Computed values

We ran rev-vdW-DF2 on the Hf(NH)F2 adsorbate on the Hf/N-terminated HfN(100) facet and found that its shortest bond from adsorbate Hf to surface N is 2.28 Å, its shortest bond from adsorbate Hf to surface Hf is 3.17 Å, its shortest bond from adsorbate F to surface Hf is 2.17 Å, its shortest bond from adsorbate N to surface Hf is 2.10 Å, its longest Hf-F bond length within the adsorbate is 2.09 Å and its Hf-N bond length within the adsorbate is 1.99 Å.